Calculations on La2Cu2Cr3O10 (I4/mmm) with r2SCAN meta-GGA yield a net moment of 0.01 μB/atom.
Calculations on NbMn₂Al (Fm3̄m) (lattice parameters set to VMn₂Al values) with WC yield a net moment of 0.47 μB/atom.